First-principles data

Calculations on Ru2PrSi2 in I4/mmm with DFT (PBE) yield a density of 7.51 g/cm³, an energy above competing phases of -149 meV/atom and a states at Fermi level of 0.46 per eV per atom.
With r2SCAN meta-GGA, we obtain for Li$_2$HgO$_2$ in #139 a density of 5.86 g/cm³, an energy above competing phases of -128 meV/atom and a cohesive energy of 3.34 eV/atom.